hexagonal La2O3 in P-3m1, Si on La's site next to Sr on La's site, charge -2, atom: O with 1 Si at 1.71 Å, 2 La at 2.50 to 2.57 Å and 1 Sr at 2.75 Å, 1.7 Å from the defect by DFT (r2SCAN) → Bader charge of O (ground state) -1.56 e, change in the Bader charge of O (from the perfect crystal) -0.20 e
aminated monoclinic HfO2(001), with 3.8 bridging NH2 and 3.8 bridging OH per nm², O atom (bonded to 2 H, and to Hf of the surface; donating an H bond to O) of intact adsorbed H2O, coverage 0.95 per nm² by r²SCAN on r²SCAN+rVV10 geometries (remark: the surface is metastable, as it has a lower form; at best metastable, as a reacted form is lower) → Bader charge of O (ground state) -1.34 e, Bader charge of O (with the core hole, counting its charge) -0.85 e, adsorbate's gain of Bader electrons with the core hole (which overstates the charge transfer) 0.19